DFT results

Calculations on VZn2Ga (P4/mmm) with PET-OMat-S (machine-learned potential) yield an elastic constant C44 of 74.47 GPa, a Poisson's ratio (Hill average) of 0.259, a longitudinal speed of sound in a polycrystal of 5.206 km/s, a transverse speed of sound in a polycrystal of 2.971 km/s and an elastic Debye temperature of 405.8 K.
With DFT (PBEsol), we obtain for a Zr dopant on a Sn site (ZrSn) in Ba2 Bi1 O6 Sn1 (Fm3̄m, no. 225) (1 in 4) a substitution energy of -4.9 eV.
Calculations on a 2D form of Br2 Co1 O3 Sb2 with HSE06 hybrid DFT (remark: not the ground state) yield a theoretical widest gap near the Fermi level of 3.570 eV, a theoretical gap between filled and empty levels of 3.570 eV and a largest spin moment on one atom of 2.627 μB.
With r2SCAN meta-GGA, we obtain for Hf substituting for Co in Co (Fm-3m) (1 in 27) a density of states within about 0.4 eV of the Fermi level of 0.754 states/eV per atom, a spin polarisation near the Fermi level of -64.94 %, a net spin moment of the cell of 45.87 μB and a largest spin moment on one atom of 1.974 μB.
Calculations on Cd1 Cl8 K2 Pd1 Zn1 (Cm, no. 8) with r2SCAN meta-GGA (remark: doubtful) yield a mean electron mass of 2.96 m_e.
With DFT (PBEsol), we obtain for a Ta dopant on a Hf site (TaHf) in Hf1 Mg2 Rh4 Zr1 (P4/mmm, no. 123) (1 in 4) a density of states within about 0.4 eV of the Fermi level of 0.372 states/eV per atom.
With AM05, we obtain for Au1 Cu1 Pt4 (P4/mmm, no. 123) a density of states within about 0.2 eV of the Fermi level of 1.263 states/eV per atom.
Calculations on CaScSe2 (P4/nmm) with DFT (PBEsol) yield an energy of formation of -1.8 eV/atom.
With r2SCAN meta-GGA, we obtain for BaSrW2O8 (I-4) a volume of 16 Å³/atom.
Calculations on B19 TiPd (Pmma) with DFT (PBEsol) yield an energy of formation of -0.6 eV/atom.
Calculations on the Ge1 Mg1 Pd1 Pt1(110) surface (F4̄3m, no. 216) (6.6 Å film) with MS-B86bl (remark: doubtful) yield a density of states within about 0.2 eV of the Fermi level of 0.519 states/eV per atom.
With mBEEF, we obtain for Al2 Se1 Te2 (I4₁md, no. 109) a hole mass (harmonic mean over directions) of 0.433 m_e.
With PBEsol+D3(BJ), we obtain for a neutral Ga interstitial (Gaᵢ) in B2 Ga2 O7 Sr1 (Cmcm, no. 63) (48-atom cell) a net spin moment of the cell of 1 μB and a largest spin moment on one atom of 0.450 μB.
Calculations on a neutral As-on-N antisite defect (AsN) (next to 3 Ga and 1 In) in As2 Ga3 In1 N2 (Pm, no. 6) (32-atom cell, from the pure elements) with BEEF-vdW (remark: doubtful: it includes the strain energy of another functional's geometry) yield a defect formation energy of -0.3 eV.
With DFT (PBEsol), we obtain for the Al1 Bi1 O3(001) surface (Pcca, no. 54) (4.9 Å film) an ionization energy of 4.9 eV.
With r2SCAN meta-GGA, we obtain for Br substituting for Cl in BaBi4O6Cl2 (I4/mmm) (1 in 4) a density of states within about 0.4 eV of the Fermi level of 0.123 states/eV per atom.
Calculations on Pt2Ni3B2 (C2/m) with r²SCAN+rVV10 yield a density of states within about 0.4 eV of the Fermi level of 0.559 states/eV per atom.
With SCAN, we obtain for a 2D form of In1 Se2 (C2/m, no. 12) (2 layers) an ionization energy of 5.8 eV.
Calculations on the Au8 Sn1 Zn2(100) surface (C2/m, no. 12) (7.1 Å film) with HSE06 hybrid DFT (remark: doubtful) yield a work function of 4.9 eV.
Calculations on Ba6 Hf1 O14 Zr3 (Amm2, no. 38) with DFT (PBEsol) yield an energy of formation of -3.3 eV/atom.
Calculations on the N2 O1 Zr6(001) surface (Pnnm, no. 58) (14.6 Å film) with DFT (PBEsol) yield a work function of 3.1 eV.
Calculations on the Ce1 O1(001) surface (Fm3̄m, no. 225) (9.8 Å film) with r2SCAN meta-GGA yield a mean distance to the nearest neighbour of 2.436 Å, a distance between the film's outermost nuclei of 7.576 Å and a shortest distance between two atoms of 2.386 Å.
With HSE06 hybrid DFT, we obtain for a neutral Ge vacancy in Cu2HgGeSe2Te2 (Fmm2) (32-atom cell) a density of states within about 0.4 eV of the Fermi level of 0.354 states/eV per atom.
With DFT (PBEsol), we obtain for Cd1 Cs1 Mg1 Na1 Sb2 (Cm, no. 8) an energy of mixing from CsNaCd2Sb2 and CsNaMg2Sb2 in the P-3m1 structure of 1.688 meV/atom.